Calculated properties

Sr3Ga3SbSi2O14 (P321), Ga interstitial (Ga_i) by the study of a defect (r²SCAN, against HSE06's band edges) → E_form (mid-gap Fermi level, growth conditions favoring the defect) 2.91 eV, interstitial formation energy at mid-gap (elemental reference) 1.74 eV
InAlP2 (P-4m2), In-site Au (Au_In) by the study of a defect (r²SCAN, against HSE06's band edges) → E_form (mid-gap Fermi level, growth conditions favoring the defect) 1.50 eV
Na4AgCl5 (Immm), interstitial H atom (H_i) by the study of a defect (r²SCAN+rVV10, against HSE06's band edges) → E_form (mid-gap Fermi level, growth conditions favoring the defect) 2.57 eV
Ga4SbAs3 (P-43m), interstitial P by the study of a defect (r²SCAN+rVV10, against HSE06's band edges) → E_form (mid-gap Fermi level, growth conditions favoring the defect) 3.24 eV, interstitial formation energy at mid-gap (elemental reference) 2.63 eV
Ba7SrTi8O24 (I4mm), Ti-site Ga (Ga_Ti) by the study of a defect (r²SCAN, against HSE06's band edges, with one trapped carrier's self-interaction removed) → E_form (mid-gap Fermi level, growth conditions favoring the defect) 0.10 eV
Bi2WO6 (Pca21), V on W's site by the study of a defect (r²SCAN, against HSE06's band edges) → E_form (mid-gap Fermi level, growth conditions favoring the defect) 0.49 eV
BaSiO3 (P212121), Be on Si's site by the study of a defect (r²SCAN, against HSE06's band edges) → E_form (mid-gap Fermi level, growth conditions favoring the defect) 1.55 eV
MgBeSn2P4 (I-4), interstitial F atom (F_i) by the study of a defect (r²SCAN, against HSE06's band edges) → E_form (mid-gap Fermi level, growth conditions favoring the defect) 2.30 eV, interstitial formation energy at mid-gap (elemental reference) -2.79 eV
InAl3P4 (P-43m), Na on Al's site by the study of a defect (r²SCAN, against HSE06's band edges, with one trapped carrier's self-interaction removed) → E_form (mid-gap Fermi level, growth conditions favoring the defect) 2.52 eV
orthorhombic germanium(II) sulfide (Pnma), S-site Sb (Sb_S) by the study of a defect (r²SCAN+rVV10, against HSE06's band edges) → E_form (mid-gap Fermi level, growth conditions favoring the defect) 1.06 eV
ZnBe2Se3 (Cc), Sb on Se's site by the study of a defect (r²SCAN, against HSE06's band edges, with one trapped carrier's self-interaction removed) → E_form (mid-gap Fermi level, growth conditions favoring the defect) 1.23 eV
BiNbO4 (P-1), interstitial Ni by the study of a defect (r²SCAN, against HSE06's band edges) → E_form (mid-gap Fermi level, growth conditions favoring the defect) 0.63 eV, interstitial formation energy at mid-gap (elemental reference) 0.60 eV
beta-bismuth tetratitanate, Ti-site vanadium by the study of a defect (r²SCAN, against HSE06's band edges) → E_form (mid-gap Fermi level, growth conditions favoring the defect) -0.14 eV
B4C (Cm), Be on B's site by the study of a defect (r²SCAN, against HSE06's band edges) → E_form (mid-gap Fermi level, growth conditions favoring the defect) 1.13 eV
HgCd2Se3 (Cc), Se-site Sn (Sn_Se) by the study of a defect (r²SCAN+rVV10, against HSE06's band edges) → E_form (mid-gap Fermi level, growth conditions favoring the defect) 0.94 eV, E_form (lowest-energy defect site, midgap EF, growth conditions favouring the defect) 0.94 eV
Rb2GeTe3O12 (R-3m), vacancy on the Rb sublattice (V_Rb) by the study of a defect (r²SCAN, against HSE06's band edges, with one trapped carrier's self-interaction removed) → E_form (mid-gap Fermi level, growth conditions favoring the defect) 2.63 eV
calcium zinc oxysulfide (P63mc), S-site P (P_S) by the study of a defect (r²SCAN, against HSE06's band edges, with one trapped carrier's self-interaction removed) → E_form (mid-gap Fermi level, growth conditions favoring the defect) 2.22 eV
magnesium zirconium trioxide (R3c), interstitial Cu atom (Cu_i) by the study of a defect (r²SCAN, against HSE06's band edges, with one trapped carrier's self-interaction removed) → E_form (mid-gap Fermi level, growth conditions favoring the defect) 2.75 eV, Cu_i formation energy (EF at midgap, elemental Cu reference) 2.75 eV
InAl3Sb4 (P-43m), Al-site Cr (Cr_Al) by the study of a defect (r²SCAN+rVV10, against HSE06's band edges) → E_form (mid-gap Fermi level, growth conditions favoring the defect) 1.37 eV
ZnSnAsP (I212121), interstitial Se atom (Se_i) by the study of a defect (r²SCAN, against HSE06's band edges) → E_form (mid-gap Fermi level, growth conditions favoring the defect) 2.59 eV, interstitial formation energy at mid-gap (elemental reference) 1.73 eV
Y2Mo4O15 (P21/c), Ra on Y's site by the study of a defect (r²SCAN, against HSE06's band edges, with one trapped carrier's self-interaction removed) → E_form (mid-gap Fermi level, growth conditions favoring the defect) 2.28 eV
Ag2CuPO4 (P1), Cu-site Pd (Pd_Cu) by the study of a defect (r²SCAN, against HSE06's band edges) → E_form (mid-gap Fermi level, growth conditions favoring the defect) 0.95 eV
Cd5TeSe4 (P3m1), interstitial C atom (C_i) by the study of a defect (r²SCAN+rVV10, against HSE06's band edges) → E_form (mid-gap Fermi level, growth conditions favoring the defect) 5.34 eV, interstitial formation energy at mid-gap (elemental reference) 5.34 eV
Sc2GeSe4 (Fd-3m), V on Sc's site by the study of a defect (r²SCAN+rVV10, against HSE06's band edges) → E_form (mid-gap Fermi level, growth conditions favoring the defect) -0.11 eV